Task: estimate the r²SCAN-D4/SMD//B3LYP-D4 result for the aqueous Ti(OH)3-OTi(OH)3 + OH⁻ reaction (Ti–O cleavage, TiO2 cluster model) (hydrolysis in 1 M etchant with 3 extra explicit solvent waters) (remark: this method missed its lab check; includes the metal's uptake of water; the metal may hold too few waters; forms with a further bridge, which can be much lower, were left out).
Answer: G_rel of the reactant complex (RC) at 25 °C, with the infinitely separated reactants set to zero -44.5 kJ/mol, free energy barrier to Ti–O bond breaking measured from the isolated reactants at 25 °C -7.9 kJ/mol and Gibbs energy ΔG of the post-reactive complex relative to the reactants at infinite separation (25 °C) -25.4 kJ/mol

Q: What does ωB97M-V/C-PCM//B3LYP-D4 give for Ge–H oxidation in Ge(SiH3)(OH)2–H (SiGe cluster model) by H2O2(aq) (3 extra explicit waters, c(etchant) = 1 mol/L, oxidation in one step) (remark: this method missed its lab check)?
A: The G_rel of the reactant complex (RC) at 25 °C, with the infinitely separated reactants set to zero is 15.6 kJ/mol and the Gibbs energy ΔG of the post-reactive complex relative to the reactants at infinite separation (25 °C) is -368.7 kJ/mol.